Calculated properties

Task: estimate the r2SCAN+rVV10 result for C9H11ClCuN6 in Pmn21.
Answer: hole effective mass along the b axis 1.9 mₑ